First-principles data

Au2AgSn [No. 187] by PBE => mean atomic volume 20.1 Å^3/atom
La2Co3AuSi4 [No. 115] by r2SCAN => electronic DOS in a window of about ±0.2 eV centered on the Fermi energy 0.463 states/eV per atom, degree of spin polarisation around EF -1.92 %, largest local magnetic moment (spin contribution) 1.591 Bohr magnetons
Hf2ZrSe6 [No. 162], P = 6 GPa by LDA (remark: without LO-TO splitting) => highest-frequency Γ mode without LO–TO splitting 260 1/cm
W3MoGeSi7 [No. 25] by PBEsol => electronic DOS in a window of about ±0.4 eV centered on the Fermi energy 0.141 states/eV per atom
W2GeSiO8 [No. 65], constrained to the Hf2GeSiO8 lattice by PBEsol => ⟨dNN⟩ 1.861 Å, average nearest-neighbor distance at the 6-coordinate W site 2.048 Å
V3GeO8 [No. 5] by PBE+U => ΔHf -2.21 eV per atom
RuMo3Si8 [No. 65] by PBE (remark: doubtful: it includes the strain energy of another functional's geometry) => ΔHf -0.13 eV per atom
4H-BaMnO3, biaxial ε∥ = -3%, (11-20) plane by PET-OMat-S (machine-learned potential) (remark: not the ground state) => strain energy Es 20.09 meV/atom, avg. in-plane stress (+ = tension) -8.465 GPa
SnSi2Ge3 [No. 119] by PBE => computed band gap Eg 0.21 eV
Ga2Al2PSb3 [No. 6] by MACE-MPA-0 (machine-learned potential) => mean atomic volume 27.5 Å^3/atom
Al2NP [No. 26] by PBEsol => mean atomic volume 14.7 Å^3/atom
Ti2STe2Se, sheet by LDA (remark: doubtful) => b-axis lattice constant 12.21 Å
In3PAsSb [No. 156] by PBEsol => softest optical mode frequency at q = 0 (negative if unstable) 30.16 1/cm
WNi2Al [No. 225] by r2SCAN => electronic DOS in a window of about ±0.2 eV centered on the Fermi energy 0.593 states/eV per atom, Fermi velocity averaged over the Fermi surface 4.121 10⁵ m/s
zinc-blende GaN [No. 216] by PBEsol => computed minimum direct band gap 1.727 eV [measured: band gap 3.3 eV (zincblende, 0 K, direct)]
InGa2Al3Sb6 [No. 6] by r2SCAN (remark: without LO-TO splitting) => highest-frequency Γ mode without LO–TO splitting 325 1/cm